Within PET-MAD-S 1.6 (machine-learned potential), Rb₂SeI₆ (#225) is found to have an enthalpy of formation of -0.94 eV per atom.
Within DFT (r2SCAN), NiMo₂Nb (#166) is found to have an enthalpy of formation of 0.33 eV per atom.
Within r²SCAN+rVV10, Pd₂Se (#194) (remark: doubtful: it includes the strain energy of another functional's geometry) is found to have an enthalpy of formation of -0.19 eV per atom.
Within DFT (LDA), Sc₂Ba₂O₅ (#123) (remark: doubtful: it includes the strain energy of another functional's geometry) is found to have an enthalpy of formation of -3.45 eV per atom.
Within MACE-MPA-0 (machine-learned potential), CoPtBa₂Sb₂ (#187) is found to have an enthalpy of formation of -0.64 eV per atom.
Co2Ni3Pt5Cu6 (P1) (P1 order with 41% unlike pairs) was studied in hybrid DFT (HSE06) (remark: doubtful: it includes the strain energy of another functional's geometry), where its enthalpy of formation equals -0.15 eV per atom.
Within DFT (LDA), SnTiMoS₆ (#156) (remark: doubtful: it includes the strain energy of another functional's geometry) is found to have an enthalpy of formation of -0.86 eV per atom.
Within DFT (r2SCAN), MgLi₂SiS₄ (#82) is found to have an enthalpy of formation of -1.36 eV per atom.
Ta5C3As2 (R-3m) was studied in hybrid DFT (HSE06), where its enthalpy of formation equals -0.69 eV per atom.
GaTlLi₂Se₄ (#40) was studied in DFT (LDA) (remark: doubtful: it includes the strain energy of another functional's geometry), where its enthalpy of formation equals -0.71 eV per atom.
Within DFT-PBEsol, CoMn₃ (#115) is found to have an enthalpy of formation of -0.04 eV per atom.
EuCu2Ga2 (P4/nmm) was studied in DFT (r2SCAN), where its enthalpy of formation equals -0.39 eV per atom.
Within DFT (r2SCAN), IrPt₉Mg₂ (#123) is found to have an enthalpy of formation of -0.39 eV per atom.
Ga5Bi2AsSb2 (I-4m2) was studied in DFT (r2SCAN), where its enthalpy of formation equals -0.16 eV per atom.
ZrCa₂O₄ (#139) was studied in DFT-PBEsol, where its enthalpy of formation equals -3.16 eV per atom.
CuUSb (#194) was studied in DFT (LDA), where its enthalpy of formation equals 0.00 eV per atom.